Computed values

| Compound | System | Theory | Remark | Result |
|---|---|---|---|---|
| amorphous InGaZnO4 of low density (4.75 g/cm³) | O atom (bonded to 1 In and 2 Ga; 2.65 Å from the defect) at an O vacancy holding one H (charge +1; as H on metal; the missing O was bonded to 2 Ga and 1 Zn; nearest metals Ga at 1.7 Å, Ga at 1.9 Å, Zn at 2.3 Å, Ga at 3.6 Å and In at 3.8 Å) | LAK on r2SCAN geometries | such values missed their lab check; a learned potential made the glass | quadrupole coupling C_Q of ¹⁷O 4.47 MHz |
| amorphous indium gallium oxide with an atomic In:Ga ratio of 1:1 | O atom (neighbours Ga at 1.81 Å (which has 5 O), In at 2.06 Å (5 O), In at 2.10 Å (5 O); 2.47 Å from the defect) at interstitial H (charge -1; as H on metal; nearest metals Ga at 1.7 Å, In at 2.0 Å, Ga at 3.3 Å, In at 3.3 Å and In at 3.4 Å) | HSE06 on r2SCAN geometries | such values missed their lab check; a learned potential made the glass; usually not the lowest form at this charge; the sign means little, as η is near 1 | quadrupole coupling C_Q of ¹⁷O 5.16 MHz; field-gradient asymmetry η 0.97 |
| amorphous gallium zinc oxide with an atomic Ga:Zn ratio of 1:5 | O atom (bonded to 4 Zn; 3.20 Å from the defect) at an O vacancy (charge +2; the missing O was bonded to 1 Ga and 3 Zn; nearest metals Zn at 2.3 Å, Zn at 2.4 Å, Ga at 2.7 Å, Zn at 2.7 Å and Zn at 3.2 Å) | LAK on r2SCAN geometries | such values missed their lab check; a learned potential made the glass | quadrupole coupling C_Q of ¹⁷O 2.68 MHz |
| amorphous phase of In-Ga-Zn-O with 2:1:1 cation stoichiometry | O atom (bonded to 4 In; 2.95 Å from the defect) at an O vacancy (charge +2; the missing O was bonded to 3 In and 1 Zn; nearest metals In at 2.2 Å, In at 2.6 Å, Zn at 2.7 Å, In at 2.7 Å and In at 3.3 Å) | LAK on r2SCAN geometries | such values missed their lab check; a learned potential made the glass; includes a lasting rearrangement of the glass | quadrupole coupling C_Q of ¹⁷O -2.54 MHz |
| amorphous In-Ga-Zn oxide (In:Ga:Zn = 3:1:2) | O atom (bonded to 4 In at 2.06 to 2.36 Å), defect-free, quenched sample 6 | LAK on r2SCAN geometries | such values missed their lab check; a learned potential made the glass | quadrupole coupling C_Q of ¹⁷O 1.93 MHz |
| amorphous indium gallium oxide with an atomic In:Ga ratio of 3:1 | O atom (bonded to 1 In and 2 Ga; 2.72 Å from the defect) at an O vacancy (charge 0; the missing O was bonded to 2 In and 2 Ga; nearest metals Ga at 1.8 Å, In at 1.9 Å, Ga at 2.2 Å, In at 2.7 Å and Ga at 3.3 Å) | HSE06 on r2SCAN geometries | such values missed their lab check; a learned potential made the glass; it may ionize in a larger cell | quadrupole coupling C_Q of ¹⁷O 5.00 MHz |